Calculated properties

With r2SCAN+U, we obtain for barium copper oxide (BaCu3O4) in Cmmm, no. 65 a free path beyond which half of the heat is carried at 300 K by the Boltzmann equation in r2SCAN+U of 9.0 nm, a share of the heat-carrying phonons' scattering that is by four-phonon collisions at 300 K by the Boltzmann equation in r2SCAN+U of 8.5 % and a share of the lattice thermal conductivity in r2SCAN+U at 300 K that is left in grains of 50 nm of 71 %.
Calculations on SrCaNi(PO4)2 in P-1, no. 2 with r2SCAN+U yield a free path beyond which half of the heat is carried at 300 K by the Boltzmann equation in r2SCAN+U of 17.3 nm and a share of the heat-carrying phonons' scattering that is by four-phonon collisions at 300 K by the Boltzmann equation in r2SCAN+U of 12.0 %.
With r2SCAN+U, we obtain for Ni34Zr3O40 in I4/mmm a free path beyond which half of the heat is carried at 300 K by the Boltzmann equation in r2SCAN+U of 141.7 nm and a share of the heat-carrying phonons' scattering that is by four-phonon collisions at 300 K by the Boltzmann equation in r2SCAN+U of 5.2 %.
With r2SCAN+U, we obtain for Li4Zn(PO4)2 in P21/c a free path beyond which half of the heat is carried at 300 K by the Boltzmann equation in r2SCAN+U of 86.1 nm and a share of the heat-carrying phonons' scattering that is by four-phonon collisions at 300 K by the Boltzmann equation in r2SCAN+U of 9.0 %.